B3LYP-D4/C-PCM gives the wet-etch step in which aqueous HF2⁻ cleaves the SiC or SiCO model cluster Si(CH2SiH3)F2-CH2SiH3 at the Si-C bond (associative attack at 1 molar etchant, with 3 more water molecules included explicitly) (remark: this method missed its lab check) a free energy rise between the two structures that determine the ωB97M-V barrier (25 °C) of 165.7 kJ/mol. B3LYP-D4/C-PCM predicts that the cleavage of the Sc–O bond by HF in water for the Sc(OH)2(H2O)-OSc(OH)2(H2O) cluster model of Sc2O3 (1 M etchant, 3 more waters treated explicitly, bond from the metal to the incoming group forms first) (remark: this method missed its lab check; the metal has fewer neighbors than in many solids, so may react far more easily than its film; the metal may hold too few waters; ωB97M-V's barriers on metals are below measured ones; forms with a further bridge, which can be much lower, were left out) has a free energy rise between the two structures that determine the ωB97M-V barrier (25 °C) of 46.6 kJ/mol. B3LYP-D4/C-PCM predicts that the cleavage of the Ge–Te bond by HBr in water for the GeH2(OH)-TeGeH3 cluster model of GeTe (3 more waters included explicitly, 1 mol dm⁻³ etchant with its components already associated, proceeds directly with no adduct) (remark: this method missed its lab check; the vibrations don't confirm a saddle) has a free energy rise between the two structures that determine the ωB97M-V barrier (25 °C) of 70.5 kJ/mol. B3LYP-D4/C-PCM gives the aqueous cleavage of the Si-O bond of Si(CH(CH3)2)(OH)2-OSiH3 (a cluster model of a low-k film or a silane's monolayer) by water (helped by H3PO4) (associative attack at 1 molar etchant, with 3 more water molecules included explicitly) (remark: this method missed its lab check) a free energy rise between the two structures that determine the ωB97M-V barrier (25 °C) of 100.3 kJ/mol. B3LYP-D4/C-PCM predicts that Zr–N bond breaking by HF(aq) aided by H3O⁺(aq) at an oxidized zirconium nitride surface (cluster model: ZrF3-NHZr(OH)3) (microsolvated by 3 additional H2O, c(preassociated etchant) = 1 mol/L, entering ligand first adds to the metal center) (remark: this method missed its lab check; the metal has fewer neighbors than in many solids, so may react far more easily than its film; the metal may hold too few waters; ωB97M-V's barriers on metals are below measured ones; forms with a further bridge, which can be much lower, were left out) has a free energy rise between the two structures that determine the ωB97M-V barrier (25 °C) of 55.4 kJ/mol. B3LYP-D4/C-PCM predicts that the aqueous cleavage of the Si-O bond of Si(CH3)2(OH)-OH (a cluster model of a low-k organosilicate) by HF2⁻ (3 further explicit waters, etchant at 1 mol/L, associative path) (remark: this method missed its lab check) has a free energy rise between the two structures that determine the ωB97M-V barrier (25 °C) of 72.4 kJ/mol. B3LYP-D4/C-PCM gives the GeH3-SiH3 + H2O2 reaction in water (Ge–Si bond oxidation, cluster model of SiGe) (3 extra explicit H2O, [etchant] = 1 M, multistep oxidation pathway) (remark: this method missed its lab check; ωB97M-V's barriers for Ge and SiGe are far above those from measured etch rates) a free energy rise between the two structures that determine the ωB97M-V barrier (25 °C) of 130.0 kJ/mol. B3LYP-D4/C-PCM gives the aqueous cleavage of the Si-O bond of Si(OH)3-OSiH3 (a cluster model of SiO2) by HF (2 further explicit waters, etchant at 1 mol/L, associative path) (remark: this method missed its lab check) a free energy rise between the two structures that determine the ωB97M-V barrier (25 °C) of 71.5 kJ/mol.